DFT results

- orthorhombic ZrBaTe6 (Amm2, orthorhombic), 2D sheet, 2 ML: LDA (remark: doubtful) vacuum work function 4.5 eV
- monoclinic Al2Si2O7(001) slab (C2/c, monoclinic), 4.4 Å thick: HSE06@PBE conduction band minimum below the vacuum level 2.1 eV
- orthorhombic In2Sc3N5 (Immm, orthorhombic): PBE (remark: doubtful) static k value 51
- thortveitite-type In2Ge2O7(110) slab (C2/m, monoclinic), 15.7 Å thick: PBEsol E_vac − E_VBM 7.4 eV
- tetragonal ReTi2B2 (P4/mbm, tetragonal), neutral B self-interstitial, 30-atom supercell: optB88-vdW D(E) averaged from about 0.4 eV below to about 0.4 eV above EF 0.298 states/eV per atom
- hexagonal Ga3Mg (P6_3/mmc, hexagonal), Cd-on-Mg substitution, 1/6 substitution: r²SCAN unit-cell parameter a 5.916 Å, unit-cell parameter c 4.803 Å, change in cell volume per atom 1.747 %
- rhombohedral AlScO3 (R32, rhombohedral): PBE calculated bandgap energy 4.5 eV
- orthorhombic Ti3CN2 (Immm, orthorhombic), neutral missing Ti atom (site 2 of 2), 30-atom supercell, elemental reference states: SevenNet-0 (machine-learned potential) ΔEf 4.8 eV
- TiN(001) slab, 12.6 Å thick: PBE D(E) averaged from about 0.2 eV below to about 0.2 eV above EF 0.355 states/eV per atom
- trigonal Al2PAs (P3m1, trigonal): PBE formation energy per atom -0.5 eV per atom
- trigonal Ge3N4 (P31c, trigonal), neutral Li interstitial, 28-atom supercell: AM05 calculated maximum gap around the Fermi energy 1.825 eV, calculated ε(lowest unoccupied) − ε(highest occupied) 0.000 eV
- CoNiSi2 (P21), (001) surface, 13.3 Å film: PBEsol D(E) averaged from about 0.2 eV below to about 0.2 eV above EF 0.475 states/eV per atom
- WMo2S3Se3 (Cm), neutral S vacancy (site 1 of 3), 27-atom cell, from the pure elements: PBE+D3(BJ) ΔEf 3.5 eV
- hexagonal Al5W(10-10) slab (P6_322, hexagonal), 12.6 Å thick: LDA D(E) averaged from about 0.2 eV below to about 0.2 eV above EF 0.346 states/eV per atom
- marcasite-type OsP2 (Pnnm), (010) surface, 8.8 Å film: r²SCAN E_vac − E_VBM 5.4 eV
- orthorhombic W2Ti (Fmmm, orthorhombic): LDA (remark: doubtful: it includes the strain energy of another functional's geometry) formation energy per atom 0.0 eV per atom
- polar orthorhombic ZrO2(100) slab, 10.6 Å thick: r2SCAN+rVV10 (remark: doubtful: the cells may differ in a second way, such as a distortion that only some of them made, so their differences needn't come from the stated change) E_vac − E_VBM 7.6 eV
- Si(001) slab, 12.2 Å layer with hydrogen surface passivation: PBEsol calculated min. direct gap 0.976 eV [lab value: bulk Si (diamond, Fd-3m): smallest direct gap 3.4 eV (approximate)]
- monoclinic Pt2SSe2Te (Pm, monoclinic), As-on-Se substitution (site 1 of 2), 1/8 substitution: LDA D(E) averaged from about 0.4 eV below to about 0.4 eV above EF 0.298 states/eV per atom
- hexagonal AlGaIn2O6 (P-6m2, hexagonal), Cd-on-Al substitution, 1/4 substitution: PBEsol energy of substitution 6.7 eV
- chalcopyrite InCuS2(110) slab (I-42d, tetragonal), 7.8 Å thick: HSE06 conduction band minimum below the vacuum level 4.1 eV [lab value: InCuS2 (chalcopyrite, I-42d): electron affinity 4.04 eV]
- NiAs-type CrTe (P63/mmc), (10-10) surface, 14.0 Å film: PBEsol D(E) averaged from about 0.2 eV below to about 0.2 eV above EF 0.620 states/eV per atom, spin polarization around the Fermi energy 49.72 %, largest local magnetic moment (spin contribution) 3.554 Bohr magnetons
- Cu (Fm-3m), Zn substituting for Cu, 1 in 27: PBE (remark: doubtful: the k-mesh, or the interpolation on it, may be too coarse) D(E) averaged from about 0.4 eV below to about 0.4 eV above EF 0.323 states/eV per atom
- orthorhombic Pb4AuPd3Na4 (C222, orthorhombic), neutral Pd-on-Na antisite, 24-atom supercell: r²SCAN D(E) averaged from about 0.4 eV below to about 0.4 eV above EF 0.374 states/eV per atom
- orthorhombic Ga5P4As (Imm2, orthorhombic): LDA (remark: doubtful: it includes the strain energy of another functional's geometry) formation energy per atom -0.4 eV per atom
- orthorhombic CoW2B2(100) slab (Immm, orthorhombic), 7.9 Å thick: RPBE D(E) averaged from about 0.2 eV below to about 0.2 eV above EF 0.628 states/eV per atom
- VN, thin film exposing the (11-20) face, ca. 8 Å thick, outermost vanadium exchanged for tungsten: PBEsol (remark: doubtful) calculated bandgap energy 0.0 eV
- trigonal GeGa2Sb2Te7 (P3m1, trigonal): rVV10 D(E) averaged from about 0.4 eV below to about 0.4 eV above EF 0.439 states/eV per atom
- alpha-Ti (P63/mmc), (10-10) surface, 15.1 Å film: LDA vacuum work function 3.9 eV [lab value: Ti (P63/mmc): work function 4.3 eV]
- monoclinic AlGaIn3P4As (Cm, monoclinic): r²SCAN formation energy per atom -0.5 eV per atom
- monoclinic Ge4S2SeTe(010) slab (Cm, monoclinic), 4.0 Å thick: PBEsol E_vac − E_VBM 4.9 eV
- orthorhombic TiHfN2(001) slab (Pmmn, orthorhombic), 15.8 Å thick: r2SCAN+D3(BJ)-ATM vacuum work function 3.9 eV